Computed values

We ran DFT-r2SCAN on the (100) surface of RuPdAl2 in P4/mmm (ending in half a plane of RuPd over 2 Al) and found that its surface energy is 2.62 J/m2.
We ran DFT-r2SCAN on Vac_Co^{0} in Nb7Co6 in R-3m (Co-rich) and found that its defect formation enthalpy ΔH_f is 2.06 eV.
We ran DFT-r2SCAN on Mg2HgCdS4 (110) in I-42m (outermost layer HgCdS2, subsurface Mg2S2, from the bulk band edges) and found that its EA is 4.64 eV.
When Vac_O^{0} in CaAl2SiO6 in Cc (site 4a at 0.14 0.26 0.46, O-rich) is calculated with DFT-r2SCAN, the defect formation enthalpy ΔH_f is 6.05 eV.
We ran r²SCAN+rVV10 on P2Te4O13 in P21/c and found that its exfoliation energy normalised by in-plane area is 61.2 meV Å⁻², its E_exf per atom is 87 meV/atom, its exfoliation energy of the unrelaxed monolayer is 80.2 meV Å⁻² and its ionisation energy I of the free-standing layer is 8.55 eV.
We ran r²SCAN with HSE06 band edges on Mg_Ge in chalcopyrite MgGeAs2 (remark: further charges may be stable) and found that its unpaired-spin count for q = -1 is 1 and its unpaired-spin count for q = -2 is 0.00.
When a random alloy of Ni1.5Rh0.5Si in Pnma is calculated with DFT-r2SCAN, the energy of mixing is -5.4 meV/atom, the alloy interaction parameter is -0.043 eV per shared site, the ρ is 8.13 g/cm3 and the excess volume over the linear Vegard interpolation between end members is 1.5 %.
We ran DFT-r2SCAN on Sc2V3Si4 (001) in P4_12_12 (outermost layer Sc, subsurface 2 Si) and found that its electron work function is 3.90 eV.
We ran r²SCAN+rVV10 on the (110) surface of Ga4GeSb2Te in I-42m (ending in half a plane of Sb over Ga) and found that its computed band gap at the surface is 0.56 eV.
We ran DFT-r2SCAN on Ca2PdAl3 (0001) in P6_3/mmc (outermost layer Pd, subsurface Ca) and found that its electron work function is 2.64 eV.
When Na_i in Na3SmBr6 in R-3 (in the growth that favours it most) is calculated with r²SCAN+rVV10 with HSE06 band edges (remark: further charges may be stable), the formation energy at the VBM for charge state +1 is -3.86 eV and the formation energy at the VBM for charge state 0 is 0.59 eV.
When Ba2Au in C2/m is calculated with r²SCAN+rVV10, the net magnetic moment μ is 0.03 Bohr magnetons per atom.